Calculated properties

compound & space group & system & method & result \\
\hline
HfZrTiN3 & P3m1 & neutral N vacancy (next to 3 Ti and 3 Zr), 24-atom cell & GGA-PBEsol & DOS near E$_{F}$ (about ±0.4 eV) 0.379 states/eV per atom \\
VTaNbC$_{3}$ & P3m1 & - & DFT-LDA & DOS near E$_{F}$ (about ±0.4 eV) 0.413 states/eV per atom \\
HfTi$_{4}$N$_{5}$ & R$\bar{3}$m & oxygen dopant on a nitrogen site (site 2 of 3), 20% O & WC & DOS near E$_{F}$ (about ±0.4 eV) 0.425 states/eV per atom \\
PbRuO4 & P-421m & - & GGA-PBE & DOS near E$_{F}$ (about ±0.4 eV) 0.458 states/eV per atom \\
Pt$_{7}$Au & Fm$\bar{3}$m & neutral gold-on-platinum antisite defect (next to 12 Pt), 32-atom cell & r²SCAN & DOS near E$_{F}$ (about ±0.4 eV) 1.171 states/eV per atom \\
RuCuAl$_{4}$ & I422 & - & r²SCAN & DOS near E$_{F}$ (about ±0.4 eV) 0.443 states/eV per atom \\
W2Mo2Ge3Si5 & Amm2 & Sn substituting for W (next to 3 Ge and 7 Si), 25% Sn & GGA-PBE & DOS near E$_{F}$ (about ±0.4 eV) 0.352 states/eV per atom \\
Ca$_{3}$SiGe$_{5}$ & R3 & - & GGA-PBE & DOS near E$_{F}$ (about ±0.4 eV) 0.141 states/eV per atom; formation energy referenced to the P$\bar{3}$m1 phases of CaGe$_{2}$ and CaSi$_{2}$ 6.663 meV/atom \\